low-density amorphous InGaZnO4 (5.24 g/cm³), O atom (bonded to 1 In and 2 Ga; 3.58 Å from the defect) at an O vacancy (charge 0; the missing O was bonded to 2 Ga and 1 Zn; nearest metals Ga at 1.7 Å, Ga at 1.8 Å, Zn at 1.9 Å, Zn at 2.9 Å and Zn at 3.6 Å) by HSE06 on r2SCAN geometries (remark: such values missed their lab check; a learned potential made the glass) => nuclear quadrupole coupling constant C_Q of ¹⁷O 6.51 MHz
amorphous In-Ga oxide (In:Ga = 1:1), O atom (bonded to 3 Ga at 1.86 to 1.94 Å), defect-free, quenched sample 1 by HSE06 on r2SCAN geometries (remark: such values missed their lab check; a learned potential made the glass) => nuclear quadrupole coupling constant C_Q of ¹⁷O 6.67 MHz